Calculations on Cu4ZrS4 (space group I-42m) with r2SCAN+rVV10 yield a formation energy of -0.69 eV per atom. Calculations on BeB₂C₂ (space group Pbcn) with DFT-r2SCAN yield a formation energy of -0.04 eV per atom. With r2SCAN+rVV10, we obtain for ZnIBr (space group I2₁2₁2₁) a formation energy of -0.83 eV per atom. With DFT-r2SCAN, we obtain for NiThS2 (space group P3m1) a formation energy of -1.52 eV per atom. Calculations on AgO (space group Fm-3m) with r2SCAN+rVV10 yield a formation energy of -0.09 eV per atom. When Ag2O2 (P21/c) is measured, the formation enthalpy is -5.8 kcal/mol (298 K). With DFT-r2SCAN, we obtain for Rb2SrCr2O8 (space group R-3m) a formation energy of -2.34 eV per atom. With r2SCAN+rVV10, we obtain for BiLuCa₂O₆ (space group R3̄) a formation energy of -2.71 eV per atom. With DFT-r2SCAN, we obtain for Bi₂SnSr (space group P4/mmm) a formation energy of -0.42 eV per atom. With DFT-r2SCAN, we obtain for LiAlC₂N₄ (space group C2/m) a formation energy of -0.62 eV per atom. Calculations on Na₄BN₅ (space group P2/m) with DFT-r2SCAN yield a formation energy of -0.40 eV per atom. With DFT-PBE, we obtain for CuThSi (space group P6₃/mmc) a formation energy of -0.65 eV per atom. Calculations on Cd3Co2O6 (space group C2/m) with DFT-r2SCAN yield a formation energy of -1.22 eV per atom. Calculations on Sn₃NBr₃ (space group P6̄) with r2SCAN+rVV10 yield a formation energy of -0.40 eV per atom. Calculations on PtZrGe (space group Pnma) with r2SCAN+D4 yield a formation energy of -1.07 eV per atom. With r2SCAN+rVV10, we obtain for ZnRbP (space group P4/nmm) a formation energy of -0.50 eV per atom. With DFT-r2SCAN, we obtain for PtMnLa₂O₆ (space group R3̄) a formation energy of -2.54 eV per atom. With DFT-PBEsol, we obtain for Pd₂TaLi (space group I4/mmm) a formation energy of -0.29 eV per atom. With DFT-r2SCAN, we obtain for Mg2Pd5Hg2Cd (space group P4/mmm) a formation energy of -0.47 eV per atom. With r2SCAN+rVV10, we obtain for SrTlPS₄ (space group Pnma) a formation energy of -1.09 eV per atom. Calculations on MgPdIn (space group F-43m) with DFT-PBEsol yield a formation energy of -0.44 eV per atom. With DFT-r2SCAN, we obtain for Ra8ZrSn3O16 (space group Immm) (no spin) a formation energy of -2.69 eV per atom. With DFT-r2SCAN, we obtain for RhNaKH₅ (space group Ama2) a formation energy of -0.36 eV per atom. Calculations on BiOF (space group P213) with DFT-r2SCAN yield a formation energy of -1.86 eV per atom. Calculations on Ag2ScInF12 (space group P-1) with DFT-r2SCAN yield a formation energy of -2.33 eV per atom. Calculations on β-VLi₃O₄ with DFT-r2SCAN yield a formation energy of -2.55 eV per atom. Calculations on Zn₅Mg₃B (space group P6̄2m) with DFT-PBEsol yield a formation energy of 0.07 eV per atom. With DFT-r2SCAN, we obtain for Pb₃ZnAg₂Ca₃ (space group P6̄m2) a formation energy of -0.42 eV per atom. Calculations on merenskyite (PdTe₂) with DFT-r2SCAN yield a formation energy of -0.33 eV per atom. In experiments on it, the formation enthalpy is -75.75 kJ/mol (298.15 K, solution calorimetry). Calculations on BCN (space group P3m1) with DFT-r2SCAN yield a formation energy of -0.70 eV per atom. Calculations on TlBiZr2Cl4 (space group P-6m2) with r2SCAN+rVV10 yield a formation energy of -1.38 eV per atom. Calculations on ZnSiSbAs (space group I212121) with r2SCAN+rVV10 yield a formation energy of -0.10 eV per atom. With rev-vdW-DF2, we obtain for BaPo₂ (space group P4₂/mnm) a formation energy of -0.59 eV per atom.